formula & space group & case & method & remark & result \\
\hline
Hf2CSn & R3m & (11-20) slab, 4.9 Å thick film & HSEsol & doubtful: it includes the strain energy of another functional's geometry & surface energy per unit area 2.34 J m⁻² \\
YPd2Sn & P6_3/mmc & neutral tin antisite on the yttrium site, 32-atom supercell, elemental reference states & PBEsol & - & formation energy 1.71 eV \\
TaWGe & P-62m & (10-10) surface, 18.3 Å film & r2SCAN+SOC & - & density of electronic states g(E) within roughly 0.2 eV on either side of the Fermi level 0.442 states/eV per atom \\
LaTiGe & P4/nmm & (1 0 0) slab, 4.1 Å thick film & MACE-MPA-0 (machine-learned potential) & - & surface energy per unit area 1.07 J m⁻² \\
ordered HfS0.5Se1.25Te0.25 & Pm & neutral vacancy on the tellurium sublattice, supercell size: 48 atoms & r2SCAN+D3(BJ) & - & calculated HOMO-LUMO gap 0.000 eV \\
AuZnGe & F-43m & substitutional mercury impurity at the gold site, on 1 of 8 sublattice sites & PBEsol & - & density of electronic states g(E) within roughly 0.4 eV on either side of the Fermi level 0.282 states/eV per atom \\
GaAl5P3As3 & Pm & neutral phosphorus antisite on the arsenic site (site 2 of 3), 24-atom supercell, elemental reference states & mBEEF & doubtful: it includes the strain energy of another functional's geometry & formation energy -0.24 eV \\
RuPd2NiGe2 & P4_2/nmc & (1 0 0) slab, 3.7 Å thick film & r2SCAN & - & work function φ 4.68 eV \\
Hf2NbMoC4 & R3m & - & HSE06 & - & density of electronic states g(E) within roughly 0.2 eV on either side of the Fermi level 0.231 states/eV per atom \\
Ir8Rh & I4/mmm & (1 0 0) slab, 16.2 Å thick film & HISS & - & work function φ 4.72 eV \\
La3InSn3 & C2/m & - & PBEsol & - & density of electronic states g(E) within roughly 0.4 eV on either side of the Fermi level 0.713 states/eV per atom; Voigt–Reuss–Hill shear modulus 29.60 GPa; polycrystalline Young's modulus (Hill) 76.42 GPa; Poisson's ratio (Hill) 0.291; longitudinal acoustic velocity (polycrystalline average) 3.750 km/s; polycrystalline transverse sound velocity 2.037 km/s \\
Cr3Ir & Pm-3n & substitutional gallium impurity at the iridium site, on 1 of 8 sublattice sites & HSE06 & doubtful: the cells may differ in a second way, such as a distortion that only some of them made, so their differences needn't come from the stated change & substitutional energy -0.32 eV \\
ordered Sr2PtCd3Al2.5Ga1.5 & Fmm2 & - & PBEsol & - & V/N 22.3 Å³/atom \\
TiNb2TaC4 & P4/mmm & - & LDA & doubtful: it includes the strain energy of another functional's geometry & ΔHf -0.75 eV atom⁻¹ \\
Na2MnGeO4 & Pc & Cu substituting for Mn, 1 in 4 & PBEsol+DMFT & - & maximum long-time d-shell magnetic moment in the paramagnetic phase 4.821 Bohr magnetons; highest instantaneous on-site magnetic moment of the d electrons 4.839 Bohr magnetons \\
CoCu3In6 & P3m1 & (11-20) slab, 8.9 Å thick film & PBEsol & doubtful & density of electronic states g(E) within roughly 0.2 eV on either side of the Fermi level 0.402 states/eV per atom \\
Mg2NbRh4In & P4/mmm & substitutional aluminum impurity at the indium site, on 1 of 4 sublattice sites & SG4 & - & density of electronic states g(E) within roughly 0.4 eV on either side of the Fermi level 0.329 states/eV per atom \\
KNa2SbCl6 & R3 & neutral interstitial potassium, supercell size: 30 atoms & PBEsol & - & greatest distance moved by any host atom 0.756 Å \\
Sr2Pt3PdAl4 & P-4m2 & neutral vacancy on the platinum sublattice (4-fold site), 30-atom supercell, elemental reference states & LDA & doubtful: it includes the strain energy of another functional's geometry & formation energy 2.52 eV \\
Ge5Si & P-1 & Al substituting for Ge (site 5 of 5), 1 in 20 & r2SCAN & - & calculated largest energy gap near the Fermi level 0.319 eV; calculated HOMO-LUMO gap 0.000 eV \\
ordered LaCoGe0.5Si0.5 & P4mm & neutral interstitial silicon, 24-atom supercell, elemental reference states & PBEsol & - & formation energy 1.21 eV \\
LiErS2 & R-3m & (11-20) slab, 3.9 Å thick film & PBEsol & doubtful: the reference from which the result counts may be unsound & surface energy per unit area 0.63 J m⁻² \\
Ta2VFe & Fm-3m & (110) surface, 6.5 Å film & PBEsol & - & density of electronic states g(E) within roughly 0.2 eV on either side of the Fermi level 1.361 states/eV per atom \\
Sc3SnO & P4/mbm & (1 0 0) slab, 12.3 Å thick film & r2SCAN+rVV10 & - & density of electronic states g(E) within roughly 0.2 eV on either side of the Fermi level 0.890 states/eV per atom \\